Calculated properties

When CaIrIn$_{4}$ [Pmma] (r2SCAN-relaxed structure, b < c < a) is calculated with r²SCAN + Boltzmann transport with a constant mean free path (remark: not checked against measurements), the orbital MR (B ⊥ I, Bλ = 100 T nm, three-axis average) is 1.3 %, the orbital MR (B ⊥ I, Bλ = 1000 T nm, three-axis average) is 42 %, the three-axis-averaged longitudinal orbital magnetoresistance at Bλ = 100 T·nm is 0.44 % and the three-axis-averaged longitudinal orbital magnetoresistance at Bλ = 1000 T·nm is 8.4 %.

We ran HSE06 + Boltzmann transport with a constant mean free path on Ca$_{7}$Ni$_{4}$Sn$_{13}$ [P4/m] (relaxed using the r2SCAN functional) (remark: not checked against measurements) and found that its orbital MR (B ⊥ I, Bλ = 100 T nm, three-axis average) is 3.9 %, its orbital MR (B ⊥ I, Bλ = 1000 T nm, three-axis average) is 85 %, its three-axis-averaged longitudinal orbital magnetoresistance at Bλ = 100 T·nm is 1.8 % and its three-axis-averaged longitudinal orbital magnetoresistance at Bλ = 1000 T·nm is 21 %.